First-principles data

formula & space group & case & theory & remark & result \\
\hline
tetragonal Sr$_{2}$NbSnO$_{6}$ & I4/m & - & PBEsol & - & density of states within about 0.2 eV of the Fermi energy 0.185 states/eV per atom \\
WSiC2 & P63mc & -1% biaxial strain in the (11-20) plane & PBEsol & - & density of states within about 0.2 eV of the Fermi energy 0.456 states/eV per atom; E$_{strain}$ 3.477 meV atom⁻¹; average in-plane normal stress (+ tensile, − compressive) -4.814 GPa \\
tetragonal Fe$_{2}$ZrSi$_{2}$ & I4/mmm & biaxially strained by -1.2% in the (001) plane & PBEsol & - & density of states within about 0.2 eV of the Fermi energy 0.911 states/eV per atom; E$_{strain}$ 3.789 meV atom⁻¹; average in-plane normal stress (+ tensile, − compressive) -3.265 GPa \\
BaSrRu2O6 & Imm2 & -2% biaxial strain in the (001) plane & LDA & doubtful & density of states within about 0.2 eV of the Fermi energy 0.841 states/eV per atom; E$_{strain}$ 9.358 meV atom⁻¹ \\